Simulation summary

Calculations on Rh6In2N (space group Fm-3m) with r2SCAN meta-GGA (remark: metallic, and in good metals electrons carry most of the heat) yield a Pugh's ductility index (B/G) of 2.55, a longitudinal acoustic velocity of 5.49 km s⁻¹, a transverse speed of sound of 2.79 km s⁻¹, a Debye-averaged speed of sound of 3.12 km s⁻¹, a T_D of 384 K and a κ_ph,min of 1.1 W/m-K.
Calculations on Ba2MnInSe5 (space group Cmc21, #36) with r2SCAN+rVV10 (remark: metallic, and in good metals electrons carry most of the heat) yield a Pugh's ductility index (B/G) of 3.19, a longitudinal acoustic velocity of 3.24 km s⁻¹, a transverse speed of sound of 1.52 km s⁻¹, a Debye-averaged speed of sound of 1.71 km s⁻¹, a T_D of 168 K and a κ_ph,min of 0.38 W/m-K.
With r2SCAN meta-GGA, we obtain for AgNO3 (space group R3c, #161) a Pugh's ductility index (B/G) of 4.11, a longitudinal acoustic velocity of 3.09 km s⁻¹, a transverse speed of sound of 1.33 km s⁻¹, a Debye-averaged speed of sound of 1.50 km s⁻¹, a T_D of 192 K and a κ_ph,min of 0.59 W/m-K.
With r2SCAN meta-GGA, we obtain for MgNi2RhN (space group P4/mmm) (remark: metallic, and in good metals electrons carry most of the heat) a Pugh's ductility index (B/G) of 3.02, a longitudinal acoustic velocity of 6.18 km s⁻¹, a transverse speed of sound of 2.96 km s⁻¹, a Debye-averaged speed of sound of 3.33 km s⁻¹, a T_D of 438 K and a κ_ph,min of 1.3 W/m-K.